Simulation summary

Calculations on a 6-atom Ta cluster on monolayer MoTe2 (lowest form found, unreacted with the surface) with HSE06+D3(BJ)//r2SCAN+rVV10 (remark: the same calculation in r2SCAN+rVV10 missed its lab check; rests on an intact structure that is metastable against reacting with the surface; the program warned about an electronic state) yield a binding energy per atom against isolated adatoms (positive if bound) of 2.89 eV.

With rev-vdW-DF2, we obtain for Al–I bond cleavage in surface-bound Al(CH3CH(CH2)CH3)2I, giving adsorbed Al(CH3CH(CH2)CH3)2 and adsorbed I, on Al-terminated D023 ZrAl3(110) (remark: this method missed its lab check) an activation barrier from the adsorbed reactant of 0.48 eV and an energy of the transition state relative to the gas-phase reactant of -1.16 eV.

With a mean-field microkinetic model on optB88-vdW//rev-vdW-DF2 (worse than guessing on published processes), we obtain for thermal ALD of TiSi2 on Si-terminated C49-TiSi2(021) (axes a < c < b) from Ti(CH3CH(CH3)O)4, then SiHCl3, then H2 (doses: 10 Pa for 2 s then 100 Pa for 10 s then 100 Pa for 10 s, with 5 s purges) (remark: this model missed its lab check; growth from the precursor alone may be false; the model has no sink for the precursor's carbon, so any that stays limits growth; some by-products' volatility is assumed; no growth of TiSi2, with solid SiC favoured; that may be false, as this functional puts deposition too far uphill) a net Si growth per cycle (100 °C) of 0.00 atoms/nm², a net Ti growth per cycle (100 °C) of 0.00 atoms/nm², a net Si growth per cycle (200 °C) of -0.042 atoms/nm², a net Ti growth per cycle (200 °C) of -0.021 atoms/nm², a net Si growth per cycle (300 °C) of -0.20 atoms/nm² and a net Ti growth per cycle (300 °C) of -0.098 atoms/nm².

Calculations on gaseous GeCl4(NMe3) (name: tetrachloro(trimethylamine)germanium) with binary-encounter-Bethe (BEB) theory on G0W0 levels//ωB97X-D3(BJ) (remark: not checked against measurements) yield a total electron-impact ionization cross section at 100 eV of 27.1 Å², a total electron-impact ionization cross section at 200 eV of 21.0 Å², a total electron-impact ionization cross section at 500 eV of 12.0 Å² and a total electron-impact ionization cross section at 1000 eV of 7.23 Å².

Calculations on an O atom (neighbours Ga at 1.84 Å (which has 4 O), Ga at 1.85 Å (4 O), Ga at 2.10 Å (4 O); 2.41 Å from the defect) at interstitial H (charge -1; as H on metal; nearest metals Ga at 1.6 Å, Zn at 1.8 Å, Ga at 2.9 Å, Ga at 3.2 Å and Zn at 3.2 Å) in amorphous Ga-Zn-O with Ga:Zn = 2:1 with DFT (r2SCAN) (remark: such values missed their lab check; a learned potential made the glass; usually not the lowest form at this charge) yield a quadrupole coupling C_Q of ¹⁷O of 6.29 MHz and a field-gradient asymmetry η of 0.65.

With rev-vdW-DF2, we obtain for the elementary step CoH(PF3)4* → Co(PF3)4* + H* on CoSi(100) (Co/Si termination, Cl precoverage 6.4 nm⁻²) (1.56 nm² cell) (remark: this method missed its lab check on clean surfaces' barriers) an activation barrier from the adsorbed reactant of 1.20 eV and an energy of the transition state relative to the gas-phase reactant of 0.70 eV.

With RPBE on r2SCAN geometries, we obtain for a single interstitial Zr atom in a-Ni60Nb40 (relaxed from the largest voids, mean over sites) (remark: the same calculation in r2SCAN missed its lab check; a learned potential made the glass; other atoms move most in some hops; single hops understate the barrier to diffusion) a barrier of the easiest single hop of 1.45 eV.

With DFT (r2SCAN), we obtain for GeTe (germanium monotelluride) in No. 160 (polar rhombohedral structure, in tension along [2-1-13], other stresses relaxed) a shortest Ge-Te distance (among the unstrained crystal's neighbours, at the highest stress) of 2.78 Å and a longest Ge-Te distance (among the unstrained crystal's neighbours, at the highest stress) of 3.64 Å.

With r2SCAN+rVV10, we obtain for the band of the antisymmetric Si-C stretch of CH3 bonded to Si (mixed with the rock of CH3 bonded to Si; 2 modes per cell) at the reacting site after the step O-H* + SiMe3(NMe2) → O-SiMe3* + HNMe2 on hydroxylated (001) surface of monoclinic HfO2 with 7.6 bridging OH groups per nm² (1.1 nm² cell) (remark: such values missed their lab check in r2SCAN+rVV10; the product may have lower forms) a harmonic wavenumber (intensity-weighted mean) of 680 cm-1 and a harmonic wavenumber with D in place of H of 560 cm-1.

With HSE06 ΔSCF on r2SCAN geometries, we obtain for an O atom (neighbours Ga at 1.81 Å (which has 4 O), In at 2.14 Å (5 O), In at 2.17 Å (4 O); 3.38 Å from the defect) at an O vacancy (charge 0; the missing O was bonded to 3 In; nearest metals In at 1.8 Å, In at 2.0 Å, In at 2.5 Å, Zn at 3.4 Å and Ga at 3.5 Å) in amorphous InGaZnO_x (In/Ga/Zn molar ratio 2/3/1) (remark: not checked against measurements; a learned potential made the glass) a core-level O 1s binding-energy shift (relative to its element's mean in the defect-free film) of -0.79 eV.

With ωB97M-V/SMD//B3LYP-D4, we obtain for the second transition state in the aqueous cleavage of the Si-O bond of SiF3-OH by H3PO4 (3 further explicit waters, etchant at 1 mol/L, associative path; at this point: H transfer) a Si-O Wiberg bond order (bond to the leaving group) of 0.52, an intrinsic atomic orbital charge on the central Si of 2.04 e and an intrinsic atomic orbital charge on the leaving O of -0.79 e.

Calculations on the nearest metal to an H on metal at an O vacancy holding one H (charge +1) in amorphous In-Ga oxide (In:Ga = 1:1) with r2SCAN ΔSCF (remark: not checked against measurements; a learned potential made the glass; some sites aren't minima in HSE06; some sites include a lasting rearrangement of the glass) yield a scatter (1σ) of the core-level In 3d binding-energy shift (over 7 sites where that is In) of 0.22 eV.

Calculations on antimony at a substitutional site paired with interstitial fluorine (Sb_Ge–F_i) in diamond-cubic germanium in No. 227 (at the measured lattice, charge 0, atom: Sb with 1 F at 2.31 Å and 4 Ge at 2.62 to 2.63 Å, part of the defect) with DFT (r2SCAN) yield a Bader charge of Sb (ground state) of 0.30 e.

With binary-encounter-Bethe (BEB) theory on G0W0 levels//ωB97X-D3(BJ), we obtain for gaseous TiEtCl3 (name: trichloro(ethyl)titanium) (remark: not checked against measurements) an electron-impact ionization rate coefficient (Maxwellian electrons, kT = 2 eV) of 3.3e-16 m³/s, an electron-impact ionization rate coefficient (Maxwellian electrons, kT = 3 eV) of 3.3e-15 m³/s, an electron-impact ionization rate coefficient (Maxwellian electrons, kT = 5 eV) of 2.5e-14 m³/s and an electron-impact ionization rate coefficient (Maxwellian electrons, kT = 10 eV) of 1.3e-13 m³/s.

With PBEsol ΔSCF on HSE06 geometries, we obtain for an N atom (bonded to 1 Al at 1.81 Å and 3 Ga at 1.92 to 2.02 Å; 2.0 Å from the defect's centre; 1.5 Å into the Al0.25Ga0.75N from the interface at the metal face (0001) of Al0.25Ga0.75N) at a Ga dangling bond (backed by three N) (charge 0; spin moment 1 μB; 0.5 Å into the Al0.25Ga0.75N from the interface at the metal face (0001) of Al0.25Ga0.75N) in a stack of polar-oriented Al0.25Ga0.75N with SiO2 overlayers (remark: atoms' shifts narrowly missed their lab check; one small model of the interface; the mean of any spin-split line) a core-level N 1s binding-energy shift (relative to the same atom without the defect) of -0.13 eV.

Calculations on carbon-site indium (In_C) in W2C (tungsten semicarbide) in No. 162 (the lowest of the inequivalent sites, rich limits set by the pure elements or spontaneous vacancies, ignoring other compounds) with RPBE on r2SCAN geometries (remark: not checked against measurements) yield a solution energy (W-rich, In from bulk In) of 7.46 eV and a solution energy (C-rich, In from bulk In) of 7.56 eV.

Calculations on zinc-site gold (Au_Zn) in zinc-blende ZnS in No. 216 (net spin 1 μB at charge 0 and 0 μB at charge -1) with DD-r2SCAN yield a transition level above valence band (0/-1) of 1.23 eV and a transition level below conduction band (0/-1) of 2.71 eV. Experiment gives ZnS (phase not stated) a defect level above the valence band of 1200 meV, or 1.2 eV (for Au, acceptor) and a defect level above the valence band of 1.22 eV (for Au, singly charged activator (acceptor), optical).

With rev-vdW-DF2//r2SCAN+rVV10, we obtain for the reaction Si-H* + InMe2(dmp) → Si-InMe(dmp)* + CH4 (ligand exchange on a hydrogen-ended surface; dmp = 3-dimethylaminopropyl) on hydrogen-passivated Si(100)-2×1 surface with one H bonded to each dimer Si atom (1.18 nm² cell) (remark: not checked against measurements) an activation barrier (from the adsorbed state) of 1.18 eV, a transition-state energy (relative to the separated reactants) of 0.63 eV and a reverse barrier (from the adsorbed products) of 1.94 eV.

Calculations on Si-Si bond cleavage in SiF3-SiH2PH2 by OH⁻ in aqueous solution (P-doped Si cluster model) (3 further explicit waters, etchant at 1 mol/L, associative path) with PBE0-D3(BJ)/SMD//B3LYP-D4 (remark: this method missed its lab check) yield a Gibbs energy of the first intermediate relative to the separated reactants (adduct, 25 °C) of -62.6 kJ/mol, a Gibbs energy of the second transition state relative to the separated reactants (Si-Si breaks, 25 °C) of 4.7 kJ/mol, a Gibbs energy of the second intermediate relative to the separated reactants (with the bond broken and a new group on the center, 25 °C) of -13.2 kJ/mol and a Gibbs energy of the product complex relative to the separated reactants (25 °C) of -154.6 kJ/mol.

Calculations on the reaction Rh(Me-amd)(CO)2* → Rh(CH3NC(CH3)NCH2)(CO)2* + H* on Rh(111) precovered with 23.5 B per nm² (1.57 nm² cell, Me-amd: N,N'-dimethylacetamidinate) with rev-vdW-DF2 (remark: this method missed its lab check on clean surfaces' barriers; the surface itself rearranges; the layer rearranges into a lower form than its reference; an adsorbed state may be short-lived; the layer has a lower arrangement that the search missed; the search may have missed a lower arrangement of the layer) yield a reverse activation barrier from the separately adsorbed products of 1.53 eV.

With hybrid DFT (HSE06), we obtain for Be on Ga's site next to Ge on Ga's site in β-Ga2O3 in C2/m (charge +1, spin 1/2, on the Ga site with 4 O at a mean 1.84 Å and the Ga site with 4 O at a mean 1.84 Å, about C1 symmetry, nucleus: Be with 4 O at 1.60 to 1.90 Å, part of the defect, 1.9 Å from the atom with the most spin) an isotropic ⁹Be hyperfine coupling a of 2.51 MHz, an axial ⁹Be hyperfine coupling b (A∥ = a + 2b) of -1.14 MHz, a quadrupole coupling eQVzz/h of ⁹Be of 1.11 MHz, a field-gradient asymmetry η of 0.45, a net spin on the atom (in its Voronoi cell) of -0.006 electrons and a net s spin on the atom (in its PAW sphere) of -0.002 electrons.

With rev-vdW-DF2, we obtain for the reaction Mo((CH3)3CN)Cl2* → Mo((CH3)3CN)Cl* + Cl* on Mo(110) (remark: this method puts whole depositions too far uphill; a bond is so stretched that an adsorbate may be little more than its pieces) a reaction energy (each species adsorbed separately) of -0.75 eV.

With PBE0-D3(BJ)/SMD//B3LYP-D4, we obtain for Si–N bond cleavage in the silicon nitride cluster model Si(NH2)3-NHSiH3 by HF with H3PO4 in aqueous solution (3 further explicit waters, etchant at 1 mol/L, its parts already together, associative path) (remark: this method missed its lab check) a Gibbs energy of the third transition state relative to the separated reactants (Si-O forms and H transfer, 25 °C) of -45.8 kJ/mol, a Gibbs energy of the third intermediate relative to the separated reactants (adduct, 25 °C) of -126.1 kJ/mol and a Gibbs energy of the fourth transition state relative to the separated reactants (H transfer, 25 °C) of -114.5 kJ/mol.

With DFT (r2SCAN), we obtain for N on O's site near the interface of amorphous HfO2 on amorphous InGa3Zn2O8 (2.3 Å into the amorphous InGa3Zn2O8 from interface 1, at a site bonded to 2 Ga + 1 In) (remark: one site in one model; shallow levels aren't counted; includes a wider rearrangement of the stack; a more oxidized form may be more stable; its depth differs with its charge) a stable charge with the Fermi level at the VBM of amorphous InGa3Zn2O8 of 5 e and a stable charge with the Fermi level at the CBM of amorphous InGa3Zn2O8 of -1 e.